First-principles data

compound, system, functional, remark, core-level C 1s binding-energy shift (relative to C bonded to 2 H and 2 C in gaseous Si(nPr)Cl3) [eV]
amorphous SiO2 with 4.1 OH per nm², "C atom (in a molecule with no bond to the surface; bonded to 2 H and 2 C) of intact adsorbed Si(nPr)Cl3, coverage 0.69 per nm²", PBEsol ΔSCF on r2SCAN+rVV10 geometries, "not checked against measurements; one small patch, and a learned potential made the glass; the surface is metastable, as it has a lower form", -0.89